Computed values

## tetragonal ZnCdO$_{2}$ (space group #122), neutral O self-interstitial ($\mathrm{O_{i}}$), calculated in a cell of 32 atoms
PBEsol+D3(BJ) results
calculated energy gap between occupied and unoccupied states: 0.000 eV

## tetragonal GaAuSe$_{2}$ (space group #84), As at the Se position (AsSe), 1 out of 16
HISS results
calculated energy gap between occupied and unoccupied states: 1.842 eV
net spin magnetic moment per cell: 1 Bohr magnetons
largest on-site spin moment: 0.373 Bohr magnetons

## orthorhombic Al$_{2}$BiLaO$_{6}$ (space group #44), Si at the Bi position (SiBi), 1 out of 4
DD-RSH-CAM results
calculated energy gap between occupied and unoccupied states: 2.893 eV
net spin magnetic moment per cell: 1 Bohr magnetons

## monoclinic Zn$_{2}$Hg$_{3}$Te$_{5}$ (space group #8)
TM results
calculated energy gap between occupied and unoccupied states: 0.121 eV

## Ga4Al4P5As3 (space group Pmm2), neutral P interstitial, 32-atom cell
PBEsol results
calculated energy gap between occupied and unoccupied states: 0.000 eV

## Pb3SSeTe (space group Imm2), indium dopant on a lead site (site 3 of 3), x_In = 16.7%
PBEsol results
calculated energy gap between occupied and unoccupied states: 0.000 eV

## SnGeSi12 (space group R3m), neutral Si vacancy (site 8 of 12), 56-atom cell
HSE06 results
calculated energy gap between occupied and unoccupied states: 0.000 eV

## tetragonal lead diselenide (space group #140), Na at the Pb position (NaPb), 1 out of 8
PBEsol results
calculated energy gap between occupied and unoccupied states: 0.000 eV